{"compound": "amorphous Si57B37Ge6 oxide", "method": "r2SCAN with HSE06's shift", "remark": "a learned potential made the glass", "theoretical Tauc optical gap [eV]": 7.26, "index of refraction at 633 nm": 1.466}
{"compound": "amorphous iron-zirconium-yttrium-silicon (59 at.% Fe, 19 at.% Zr, 8 at.% Y and 14 at.% Si)", "method": "DFT-r2SCAN", "remark": "a learned potential made the glass", "volumetric mass density [g/cc]": 6.598, "CN_avg": 12.2, "average bond distance [Å]": 2.786, "formation energy [eV atom⁻¹]": -0.108}
{"compound": "a-Zr24.3La13.7O47.7N14.3", "method": "DFT-r2SCAN", "remark": "a learned potential made the glass", "static relative permittivity": 27.3}
{"compound": "amorphous cobalt-scandium (87 at.% Co and 13 at.% Sc)", "method": "DFT-r2SCAN", "remark": "a learned potential made the glass", "volumetric mass density [g/cc]": 7.719, "CN_avg": 12.5, "average bond distance [Å]": 2.591, "formation energy [eV atom⁻¹]": -0.00494}
{"compound": "a-Zr17.2Hf9.9Pb9.5O63.5", "method": "r2SCAN with HSE06's shift", "remark": "a learned potential made the glass", "theoretical Tauc optical gap [eV]": 3.83, "index of refraction at 633 nm": 2.198}
{"compound": "amorphous Si63Y25Al12 oxide", "method": "DFT-r2SCAN", "remark": "a learned potential made the glass", "static relative permittivity": 7.32}
{"compound": "amorphous Sn62In27Al11 oxide", "method": "r2SCAN+rVV10", "remark": "a learned potential made the glass", "volumetric mass density [g/cc]": 6.363, "Young's modulus E [GPa]": 123, "average cation coordination number": 5.67, "average bond distance [Å]": 2.069, "formation energy [eV atom⁻¹]": -1.90}
{"compound": "amorphous arsenic-antimony-selenium (25 at.% As, 11 at.% Sb and 64 at.% Se)", "method": "r2SCAN+rVV10", "remark": "a learned potential made the glass", "volumetric mass density [g/cc]": 4.666, "Young's modulus E [GPa]": 17.4, "average bond distance [Å]": 2.486, "formation energy [eV atom⁻¹]": -0.0586}
{"compound": "amorphous iron-cobalt-boron (53 at.% Fe, 37 at.% Co and 10 at.% B)", "method": "DFT-r2SCAN", "remark": "a learned potential made the glass", "volumetric mass density [g/cc]": 7.935, "CN_avg": 12.4, "average bond distance [Å]": 2.504, "formation energy [eV atom⁻¹]": 0.0430}
{"compound": "amorphous germanium-arsenic-antimony-sulfur (10 at.% Ge, 18 at.% As, 31 at.% Sb and 41 at.% S)", "method": "r2SCAN+rVV10", "remark": "a learned potential made the glass", "volumetric mass density [g/cc]": 4.306, "Young's modulus E [GPa]": 23.8, "CN_avg": 2.71, "average bond distance [Å]": 2.501, "formation energy [eV atom⁻¹]": -0.101}
{"compound": "a-Si17.1Bi5.5Te11.6O65.8", "method": "r2SCAN+rVV10", "remark": "a learned potential made the glass", "volumetric mass density [g/cc]": 4.652, "Young's modulus E [GPa]": 54.8, "average cation coordination number": 4.21, "average bond distance [Å]": 1.859, "formation energy [eV atom⁻¹]": -2.08}
{"compound": "a-ITZO (Sn:Zn:In = 61:30:9)", "method": "r2SCAN with HSE06's shift", "remark": "a learned potential made the glass", "index of refraction at 633 nm": 2.075}
{"compound": "a-Si21.2Sr8.4Y7.6Ca2.8O49.8N10.2", "method": "r2SCAN+rVV10", "remark": "a learned potential made the glass", "volumetric mass density [g/cc]": 3.660, "Young's modulus E [GPa]": 79.7, "average cation coordination number": 5.24, "average bond distance [Å]": 2.147, "formation energy [eV atom⁻¹]": -2.95}
{"compound": "a-Bi21.2Zr13.1Nb2.2O63.5", "method": "r2SCAN+rVV10", "remark": "a learned potential made the glass", "volumetric mass density [g/cc]": 7.221, "Young's modulus E [GPa]": 63.9, "average cation coordination number": 5.58, "average bond distance [Å]": 2.204, "formation energy [eV atom⁻¹]": -2.34}
{"compound": "a-GeTe4", "method": "r2SCAN with HSE06's shift", "remark": "a learned potential made the glass", "index of refraction at 1550 nm": 4.478}
{"compound": "amorphous Hf37Al33Si30 oxide", "method": "r2SCAN+rVV10", "remark": "a learned potential made the glass", "volumetric mass density [g/cc]": 5.262, "Young's modulus E [GPa]": 103, "average cation coordination number": 4.93, "average bond distance [Å]": 1.896, "formation energy [eV atom⁻¹]": -3.29}